{"compound": "K4TiO4", "space_group": "P-43m", "method": "HSE", "calculated band gap [eV]": 5.2}
{"compound": "Ca2Au", "space_group": "I4/mmm", "method": "GGA-PBEsol", "energy of formation [eV per atom]": -0.5}
{"compound": "CsRh2As2", "space_group": "I4/mmm", "method": "r²SCAN", "plasma energy in r2SCAN [eV]": 3.27, "resistivity at 300 K of a square wire 8 nm wide in r2SCAN [μΩ cm]": 32.3, "phonon-limited resistivity at 77 K by Ziman's formula in r2SCAN [μΩ cm]": 3.72, "rise of the phonon-limited resistivity with temperature at 300 K in r2SCAN [% per K]": 0.36, "Drude lifetime of the electrons at 300 K in r2SCAN [fs]": 19.8, "ratio of the highest to the lowest resistivity by direction in r2SCAN": 8.68}
{"compound": "K3Co(OH)6", "space_group": "R-3c", "method": "r2SCAN+rVV10", "volume [Å³ per atom]": 11}